| Formula | Symmetry | Case | Functional | Result |
|---|---|---|---|---|
| Co4GeSi3 | R3 | -2.25% biaxial strain in the (0001) plane | SCAN | E_strain 14.54 meV atom⁻¹; average in-plane normal stress (+ tensile, − compressive) -10.60 GPa |
| Pb3GeSe4 | - | isolated sheet | MACE-MPA-0 (machine-learned potential) | enthalpy of formation -0.26 eV per atom |
| Bi2MnTe4 | - | isolated sheet, biaxial strain ε_∥ = +6% | rSCAN | valence band maximum below the vacuum level 5.34 eV |
| SnSc2O5 | No. 62 | - | PBEsol | computed band gap 2.98 eV |